First-principles data

DFT (r2SCAN) gives a neutral missing platinum atom (site 3 of 4) in Ca2Pt7CuP3 [#119] (26-atom cell) a maximum change in position of a host atom of 0.100 Å. r²SCAN+D3(BJ)-ATM gives the Ca2Zn3In (010) surface [#8] (9.1 Å film) a work function Φ of 3.7 eV. r²SCAN+rVV10 gives a substitutional gold impurity at the ruthenium site in Hf2MoRu [#123] (1 in 8) a substitution energy E_sub of 0.4 eV. DFT (r2SCAN) predicts that WCu4Al3 [#123] has a volume of 13 Å³/atom. DFT (r2SCAN) predicts that a substitutional mercury impurity at the aluminum site (next to 9 Al and 3 Pt) in PtCu3Al3 [#160] (1 in 12) has a lattice parameter a of 2.790 Å, a lattice constant c of 43.57 Å, a ⟨d⟩ from the doped site to its 12 NNs of 2.796 Å and a lattice volume change on a per-atom basis of 1.401 %. SG4 predicts that the (101) surface of SrRuPF [P4/nmm] (14.5 Å film) has a work function Φ of 3.8 eV. DFT (PBEsol) gives Rb2Tl3AgO2S [Pmm2] (remark: doubtful: the cell and its end members may not have kept one structure) a mixing energy relative to Rb5AgO2S and Tl5AgO2S in the P4/mmm structure of 2.568 meV/atom. DFT (PBEsol) predicts that a neutral Mg vacancy in RbNaMg2Bi2 [P4mm] (24-atom cell, from the pure elements) has a defect formation energy of 2.0 eV. BLYP gives the Pd6CuAl2 (100) surface [#69] (6.0 Å film) (remark: doubtful) a density of states N(E) averaged over approximately E_F ± 0.2 eV of 0.358 states/eV per atom. DFT (r2SCAN) predicts that a neutral missing titanium atom (site 1 of 2) in SrCaTi2N4 [#99] (32-atom cell) has an avg. 1NN radial relaxation around the defect (+ outward, − inward) of 0.148 Å and a maximum change in position of a host atom of 0.232 Å. r²SCAN+SOC gives the BaAg2 (11-20) surface [#191] (9.6 Å film) (remark: doubtful: it includes the strain energy of another functional's geometry) a surface energy of 0.7 J/m2. DFT (r2SCAN) gives a substitutional sulfur impurity at the phosphorus site in Pd7SnP2Te2 [#139] (25% S) a lattice parameter a of 3.955 Å, a lattice constant c of 28.58 Å, a ⟨d⟩ from the doped site to its 5 NNs of 2.390 Å and a lattice volume change on a per-atom basis of 0.198 %. SG4 gives SrPo [Fm-3m] a one-third of the trace of the high-frequency dielectric tensor of 7.351, a long-wavelength index of refraction (isotropic average) of 2.711 and a linear birefringence (e-ray index minus o-ray index) of 0.000. r²SCAN+D3(BJ) predicts that Sc2PTe2 [#166] has a lattice parameter a of 3.789 Å, a lattice constant c of 30.31 Å, a mass per unit volume of 4.971 g cm⁻³, a mean nearest-neighbour (NN) spacing of 2.752 Å and a mean interlayer spacing ⟨d⟩ of 10.10 Å. DFT (r2SCAN) gives a substitutional nitrogen impurity at the phosphorus site in chalcopyrite-type BeSiP2 (1 in 32) a lattice parameter a of 5.085 Å, a lattice constant c of 10.13 Å, a ⟨d⟩ from the doped site to its 4 NNs of 1.867 Å and a lattice volume change on a per-atom basis of -1.937 %. DFT (r2SCAN) predicts that a neutral missing germanium atom (site 5 of 6) in SnGe6STe6 [#8] (42-atom cell) has an avg. 1NN radial relaxation around the defect (+ outward, − inward) of 0.022 Å and a maximum change in position of a host atom of 0.415 Å.